{"compound": "TlGeBrF2", "space_group": "P21/m", "method": "r2SCAN+rVV10", "electric field gradient V_zz at the Br site [10²¹ V/m²]": 19.51, "asymmetry parameter of the electric field gradient at the bromine site": 0.01, "ν_NQR(⁷⁹Br) [MHz]": 72.8, "⁷⁹Br NQCC [MHz]": 145.59}